According to DFT-r2SCAN, monoclinic CoScZr in Cm, #8 has a magnetic moment per atom of 0.0 Bohr magnetons per atom.
According to r2SCAN+rVV10, CH8N4O4S in P-1 has a 2p-projected electron count per N site in the occupied bands of 3.9, a mean energy of the filled nitrogen 2p states measured from the valence band edge of -5.59 eV, a 3p-projected electron count per S site in the occupied bands of 1.2 and a mean energy of the filled sulfur 3p states measured from the valence band edge of -5.64 eV.
At the DFT-r2SCAN level, tetragonal Ag2HfIn2Pd2Zr in P-4m2, #115 shows a real dielectric function ε1(633 nm) of 0.35 and a dielectric loss factor ε″ at 633 nm wavelength of 13.
According to DFT-r2SCAN, tetragonal Ca2OSe in P4/nmm, #129 has an electron effective mass of 0.46 m_0.